| compound | space group | theory | mass per unit volume [g/cc] | decomposition energy ΔEd (compound minus competing phases) [meV per atom] | cohesive energy (E_coh) [eV per atom] | D(EF) [per eV per atom] |
|---|---|---|---|---|---|---|
| Gd2CuZn | Fm-3m | PBE | 8.12 | 25 | 3.27 | 0.76 |